Ge2SSe, 2D sheet, uniaxial Δa/a0 = +4% at fixed transverse dimensions, with a the shortest lattice vector by DFT-PBEsol -> lowest optical phonon at the zone centre (negative if imaginary) 58.27 cm⁻¹
BaPbZr2O6 (Pmm2) by MACE-MPA-0 (machine-learned potential) -> lowest optical phonon at the zone centre (negative if imaginary) 41.11 cm⁻¹
MoWS4 (P-6m2), +2% biaxial strain in the (0001) plane by DFT (LDA) -> lowest optical phonon at the zone centre (negative if imaginary) 31.02 cm⁻¹
GeBi2SeTe3 (Imm2) by PET-OMat-S (machine-learned potential) -> lowest optical phonon at the zone centre (negative if imaginary) -66.67 cm⁻¹
Hf3ZrO8 (P-42m) by DFT-PBEsol -> lowest optical phonon at the zone centre (negative if imaginary) 83.02 cm⁻¹, mean electronic relative permittivity 5.251, long-wavelength refractive index (mean over directions) 2.292, birefringence (extraordinary less ordinary index) -0.109
lead titanate (P4mm), biaxially strained by +1.2% in the (100) plane by DFT (LDA) -> lowest optical phonon at the zone centre (negative if imaginary) 66.72 cm⁻¹, mean electronic relative permittivity 7.456, long-wavelength refractive index (mean over directions) 2.731; vs experiment: unstrained PbTiO3 (P4mm): electronic permittivity 7 (300 K), refractive index 2.6977 (at 589 nm)
zinc-blende CuCl (F-43m), +1.5% biaxial strain in the (110) plane by MS2 -> lowest optical phonon at the zone centre (negative if imaginary) 134.9 cm⁻¹
MgCdZnSe3 (P3m1) by SevenNet-l3i5 (machine-learned potential) -> lowest optical phonon at the zone centre (negative if imaginary) 37.07 cm⁻¹